Sc7Si2Te2 [Imm2]; r²SCAN; electrons per atom (filled shells, Sc 3d) 1.9; band centre from the Fermi level (filled shells, Sc 3d) -1.54 eV; electrons per atom (filled shells, Si 3p) 3.4; band centre from the Fermi level (filled shells, Si 3p) -2.46 eV; electrons per atom (filled shells, Te 5s) 1.7; band centre from the Fermi level (filled shells, Te 5s) -12.67 eV
C24H19NO5S [P1]; r²SCAN+rVV10; electrons per atom (filled shells, C 2p) 2.8; band centre from the valence band top (filled shells, C 2p) -4.80 eV; electrons per atom (filled shells, H 1s) 0.7; band centre from the valence band top (filled shells, H 1s) -5.73 eV; electrons per atom (filled shells, O 2p) 4.4; band centre from the valence band top (filled shells, O 2p) -3.89 eV
Pd3Pt2In2 [C2/m]; r²SCAN; electrons per atom (filled shells, Pd 4d) 9.4; band centre from the Fermi level (filled shells, Pd 4d) -2.74 eV; electrons per atom (filled shells, Pt 5d) 9.1; band centre from the Fermi level (filled shells, Pt 5d) -2.98 eV; electrons per atom (filled shells, In 5s) 1.1; band centre from the Fermi level (filled shells, In 5s) -6.64 eV
ordered Na1.5Li0.5USe3 [C2/m]; r²SCAN+rVV10; electrons per atom (filled shells, U 6d) 2.4; electrons per atom (filled shells, U 5f) 2.9; band centre from the Fermi level (filled shells, U 5f) -1.07 eV; electrons per atom (filled shells, Se 4p) 4.7; band centre from the Fermi level (filled shells, Se 4p) -2.78 eV
La3N2Cl [P63/mmc]; r²SCAN; electrons per atom (filled shells, La 5d) 1.7; band centre from the Fermi level (filled shells, La 5d) -2.65 eV; electrons per atom (filled shells, La 4f) 0.2; band centre from the Fermi level (filled shells, La 4f) -2.72 eV; electrons per atom (filled shells, N 2p) 3.9; band centre from the Fermi level (filled shells, N 2p) -3.32 eV
Sr2Pt3Zn4In [P-4m2]; r²SCAN; electrons per atom (filled shells, In 5p) 2.8; band centre from the Fermi level (filled shells, In 5p) -2.98 eV
PtInGe [P4/nmm]; r²SCAN; electrons per atom (filled shells, Pt 5d) 9.0; band centre from the Fermi level (filled shells, Pt 5d) -3.93 eV; electrons per atom (filled shells, In 5s) 1.1; band centre from the Fermi level (filled shells, In 5s) -6.06 eV; electrons per atom (filled shells, In 5p) 2.0; band centre from the Fermi level (filled shells, In 5p) -3.89 eV
TlIrO3 [R-3]; r²SCAN+rVV10; electrons per atom (filled shells, O 2p) 4.8; band centre from the Fermi level (filled shells, O 2p) -4.55 eV
La4Zn3Si5 [P-6m2]; r²SCAN; electrons per atom (filled shells, La 5d) 2.4; band centre from the Fermi level (filled shells, La 5d) -2.09 eV; electrons per atom (filled shells, La 4f) 0.1; band centre from the Fermi level (filled shells, La 4f) -1.73 eV; electrons per atom (filled shells, Zn 3d) 9.9; band centre from the Fermi level (filled shells, Zn 3d) -7.49 eV
La2RuCu3Ga4 [P-4m2]; r²SCAN; electrons per atom (filled shells, Cu 3d) 9.7; band centre from the Fermi level (filled shells, Cu 3d) -3.37 eV; electrons per atom (filled shells, Ga 4s) 1.2; band centre from the Fermi level (filled shells, Ga 4s) -6.47 eV; electrons per atom (filled shells, Ga 4p) 2.3; band centre from the Fermi level (filled shells, Ga 4p) -2.60 eV
Y2Ti2O5S2 (YTOS) [I4/mmm]; r²SCAN; electrons per atom (filled shells, Y 4d) 1.5; band centre from the valence band top (filled shells, Y 4d) -3.57 eV; electrons per atom (filled shells, Ti 3d) 2.0; band centre from the valence band top (filled shells, Ti 3d) -4.89 eV; electrons per atom (filled shells, O 2p) 4.9; band centre from the valence band top (filled shells, O 2p) -4.06 eV
C19H15FO2 [P-1]; r²SCAN+rVV10; electrons per atom (filled shells, F 2p) 5.3; band centre from the valence band top (filled shells, F 2p) -6.08 eV